Computed values

ScNiAs2 in P4/nmm / r2SCAN meta-GGA / average volume per atom: 16.4 Å³ per atom
Ca4MnO5 in I4/m / r2SCAN+U / Ca-site Vzz: 1.05 ×10²¹ V/m² / calcium electric field gradient (EFG) asymmetry parameter: 0.80 / size of the Ca NMR quadrupolar coupling CQ: 1.03 MHz / highest Ca NQR frequency: 0.206 MHz / Mn-site Vzz: 2.26 ×10²¹ V/m² / manganese electric field gradient (EFG) asymmetry parameter: 0.00
Cr3Nb(PO4)6 in R3 / HSE06 hybrid DFT / calculated electronic band gap: 0.90 eV
TiNb3O2Cl7 in C2/c / HSE06 hybrid DFT / maximum absolute local magnetic moment on Ti (atomic-sphere integration): 0.71 μ_B
Sr2InO3Br in P4/nmm / r2SCAN+rVV10 / effective mass of electrons: 0.36 m₀
CaPdP in P-6m2 / r2SCAN meta-GGA / average QTAIM charge of Ca: 1.46 e / average QTAIM charge of Pd: -0.59 e / average QTAIM charge of P: -0.86 e
tribarium tungstate in P21/c / HSE06 hybrid DFT / calculated minimum direct band gap: 4.39 eV / calculated E_gap with SO coupling: 4.24 eV / calculated direct gap Eg,dir with spin-orbit coupling included: 4.37 eV
La4Y3ScSe8 in R-3m / HSE06 hybrid DFT / calculated electronic band gap: 0.00 eV
TeSe in I4/m / r2SCAN+rVV10 / product of resistivity and electron mean free path along the least favourable axis: 59.6 ×10⁻¹⁶ Ω m²
LaCo4Ga8 in I4/mmm / r2SCAN meta-GGA / asymptotic Curie temperature: 602 K
Tl2PbSiO4 in Pmn21 / r2SCAN+rVV10 / per-atom electron population of the occupied Pb(6p) states: 1.1 / Pb 6p-band center vs. VBM (occupied states): -3.68 eV / per-atom electron population of the occupied Si(3p) states: 0.9 / Si 3p-band center vs. VBM (occupied states): -4.39 eV / per-atom electron population of the occupied O(2p) states: 5.0 / O 2p-band center vs. VBM (occupied states): -3.03 eV
HfMoAg in P4/nmm / r2SCAN meta-GGA / density of electronic states at εF: 0.44 per eV per atom